DFT results

Q: What does rev-vdW-DF2 give for cyclo[CH2CH2CH2CHCH] adsorbed on Mo/N-terminated β-Mo2N(001)?
A: The ΔE$_{ZPE}$ upon adsorption is -0.04 eV, the Bader charge on the adsorbate (net) is -0.55 e, the adsorption-induced work function change at a coverage of one adsorbate per 1.08 nm² is -0.53 eV and the highest adsorbate normal-mode frequency (harmonic approximation) is 3020 cm-1.

Task: estimate the rev-vdW-DF2 result for CH$_3$CH(CH$_2$)CH$_3$ ligand loss, Al(CH$_3$CH(CH$_2$)CH$_3$)2(C5H4Et)(ads) → Al(CH$_3$CH(CH$_2$)CH$_3$)(C5H4Et)(ads) + CH$_3$CH(CH$_2$)CH$_3$(ads), on the Al-terminated Ni$_2$Al$_3$(10$\bar{1}$1) surface (remark: the barrier may be too low, as DFT didn't follow the whole path).
Answer: TS Al···C distance (bond cleavage) 2.87 Å, modulus of the imaginary harmonic frequency of the transition structure on a rigid slab 95 cm-1, Bader charge on the adsorbate in the transition state (net) -2.04 e and zero-point energy correction to the forward activation energy 0.00 eV

Q: What does TASK give for V_Ga near the HfO$_2$/(0001)-oriented GaN interface (6.1-Å depth in GaN relative to interface 1, (0001) (Ga-polar) GaN face adjoining HfO$_2$, bonded to 4 N atoms) (remark: one site in one model; a metastable level in HSE06; the defect moves or rebonds away from this site; the same calculation in HSE06 missed its lab check)?
A: The Fermi level position above the GaN VBM where the stable charge state changes between +3 and +2 is 0.60 eV.

Q: What does RPBE//rev-vdW-DF2 give for O-assisted conversion of the EtCp ligand on Rh(100) (EtCp* + O* → cyclo[C(CHCH$_3$)CHCHCHCH]* + OH*) (remark: not checked against measurements)?
A: The energy of reaction with all species adsorbed separately is -0.32 eV.